crystal, method, remark, result
P-3m1 Mg3Sb2(0001) with a Fd-3m ZrW2(111) overlayer, r2SCAN+rVV10, -, minimum distance across the interface d_min 2.83 Å; dipole-induced potential shift at the interface 2.22 eV
Pbam Pb3O4(100) on F-43m BAs(110), r2SCAN+rVV10, -, work of separation (WoS) 2.31 J m-2; minimum distance across the interface d_min 1.34 Å; dipole-induced potential shift at the interface -0.25 eV
P4/mbm KAlF4(102) on I-42d AgAlS2(110), r2SCAN+rVV10, -, work of separation (WoS) 0.47 J m-2; minimum distance across the interface d_min 1.77 Å; dipole-induced potential shift at the interface -1.65 eV
R-3m AgScO2(0001) on R3m MoS2(0001), r2SCAN+rVV10, -, work of separation (WoS) 1.04 J m-2; minimum distance across the interface d_min 2.32 Å; dipole-induced potential shift at the interface -0.69 eV
I4_1md TaP(101) deposited on I4_1/amd HfSiO4(100), r2SCAN+rVV10 with HSE06 band edges, this method failed a lab check: a barrier's change between two metals on one substrate, n-type Schottky barrier 2.56 eV; p-type Schottky barrier 4.73 eV
film of PdGa on GaN(10-10), r2SCAN with HSE06 band edges, this method failed its lab check, n-type Schottky barrier 1.32 eV; p-type Schottky barrier 1.83 eV
P63/mmc Be(10-10) on Cmcm ZrSi2(021), r2SCAN+rVV10, -, work of separation (WoS) 2.30 J m-2; minimum distance across the interface d_min 2.11 Å; work function difference (Be minus ZrSi2) -0.32 eV
P2_1/c CaTiSiO5(100) with a P6_3/mmc CrSb(0001) overlayer, r2SCAN+rVV10, -, minimum distance across the interface d_min 1.97 Å; dipole-induced potential shift at the interface -0.55 eV
P31c Si3N4(10-10) with a Pnma CaSnO3(001) overlayer, r2SCAN+rVV10, -, work of separation (WoS) 3.94 J m-2; minimum distance across the interface d_min 1.66 Å; dipole-induced potential shift at the interface -3.29 eV
largely disordered AlZr/a-Al2O3 interface, r²SCAN, a learned potential made the glass; this method failed its lab check, "effective gate work function φm,eff 3.776 eV"
P4/mmm BaNb4O6(001) on F-43m ZnSe(110), r2SCAN+rVV10, this method failed a lab check: work of separation, work of separation (WoS) 0.56 J m-2
Fm-3m HfO2(110) on a F-43m CdS(110) substrate, r2SCAN+rVV10 with HSE06 band edges, -, band offset VBM(HfO2) − VBM(CdS) -1.14 eV; band offset CBM(HfO2) − CBM(CdS) 2.18 eV